Simulation summary

Task: estimate the DFT-PBEsol result for interfacial Ru in the Rh(111)/N-TiN(111) coincidence interface (N-terminated TiN) (1.00 nm² of interface per solute atom, surface cell ratio 16:13, relative rotation 13.9°, residual TiN strain -0.4% / -0.4%) (remark: not checked against measurements; an idealized interface, with no sites tried inside the TiN).
Answer: solute binding energy at the most stable site relative to a substitutional site in bulk Rh, negative if bound -0.12 eV

Task: estimate the RPBE result for Ru at the Σ9 (221)[1-10] symmetric tilt grain boundary in fcc Rh (one solute atom per 0.87 nm²) (remark: the same calculation in r2SCAN missed its lab check).
Answer: solute binding energy at the most stable site relative to a substitutional site in bulk Rh, negative if bound -0.05 eV